Crystal & Symmetry & System & Method & Remark & N(E) within ~0.4 eV of E$_F$ [states/eV per atom] \\
\hline
Ba$_5$Ga$_5$Sn & #187 & Hf substituting for Ba ($\mathrm{Hf_{Ba}}$) (14-fold site), 1 in 15 & HSE06 & - & 0.279 \\
C15 LaRh$_2$ & - & - & r²SCAN & doubtful: the average over energy may be far from the value at the Fermi level itself, and can even change the other way & 0.668 \\